| compound | symmetry | case | theory | magnetic moment [μB/atom] |
|---|---|---|---|---|
| Ni₂CoSr (112̄0) surface | No. 166 | 4.0 Å film | mBEEF | 0.84 |